First-principles data

Within r2SCAN+U, the (001) surface of LiMg14Ni4TcO20 [P21/m] (on: cation) is found to have an adsorption energy of O on a metal or metalloid ion of -0.08 eV.
AuTi15O32 [P-1] was studied in r2SCAN meta-GGA, where its density equals 4.69 g/cm³, its energy above competing phases equals 44 meV/atom and its cohesive energy equals 6.51 eV/atom.
Ru3Al2Si [No. 65] was studied in r2SCAN with the RPA's correction, where its mean energy of a set of vacancies with the RPA's correction equals 2.17 eV.
The (11-29) surface plane of Ca2Ir5Ga2 [No. 166] was studied in r2SCAN meta-GGA (remark: on (11−29), next to Ca, Ga and Ir), where its energy of N2's fragments side by side in r2SCAN equals 0.37 eV.
Within the study of a defect (r2SCAN, against HSE06's band edges), N(O) in antifluorite K2O is found to have a defect's formation energy in mid-gap, under the growth that favours it of 2.67 eV, a peak energy of the acceptor's emission of 2.17 eV and a defect's classical barrier to capture of 1.93 eV.
Sc3HfCN4 [No. 65] was studied in r2SCAN meta-GGA, where its magnetic moment equals 0.0 μB per atom.
Within r2SCAN meta-GGA, Li6Hf2TiN6 [P-31m] is found to have a shear modulus of 128 GPa and a Young's modulus of 296 GPa.
ScAl4P5 [No. 36] was studied in r2SCAN meta-GGA, where its formation energy equals -0.8 eV per atom.
Within r2SCAN+rVV10, the (110) surface plane of Be4PoTe3 [No. 215] is found to have a surface energy of 0.6 J/m².
La2Ta2O7Cl2 [No. 84] was studied in r2SCAN meta-GGA, where its shear modulus equals 41 GPa and its Young's modulus equals 106 GPa.
CsNi2SiO3(AsO4) [No. 148] was studied in r2SCAN+U+rVV10, where its volume equals 13 Å³ per atom.
Within r2SCAN meta-GGA, Sr4CuFe3O12 [No. 229] is found to have a formation energy of -2.1 eV per atom.